Q: What does PBEsol give for Y5Te (space group P4/mmm)?
A: The elastic constant C33 is 49.43 GPa, the elastic constant C44 is 35.71 GPa, the Poisson's ratio (Hill average) is 0.274, the longitudinal speed of sound in a polycrystal is 3.884 km/s, the transverse speed of sound in a polycrystal is 2.168 km/s and the elastic Debye temperature is 232.9 K.

Task: estimate the PBEsol result for Ti3Cu2Ga (space group P4/mmm).
Answer: elastic constant C33 194.6 GPa, elastic constant C44 96.74 GPa, Poisson's ratio (Hill average) 0.330, longitudinal speed of sound in a polycrystal 5.605 km/s, transverse speed of sound in a polycrystal 2.821 km/s and elastic Debye temperature 388.8 K

Task: estimate the PBEsol result for Nb2Co2In (space group P4/mbm).
Answer: elastic constant C33 271.2 GPa, elastic constant C44 83.24 GPa, Poisson's ratio (Hill average) 0.333, longitudinal speed of sound in a polycrystal 5.611 km/s, transverse speed of sound in a polycrystal 2.810 km/s and elastic Debye temperature 381.4 K

Task: estimate the PBEsol result for Ba2PtPdGa6 intermetallic (space group R-3m).
Answer: elastic constant C33 135.6 GPa, elastic constant C44 42.95 GPa, Poisson's ratio (Hill average) 0.282, longitudinal speed of sound in a polycrystal 4.075 km/s, transverse speed of sound in a polycrystal 2.245 km/s and elastic Debye temperature 265.9 K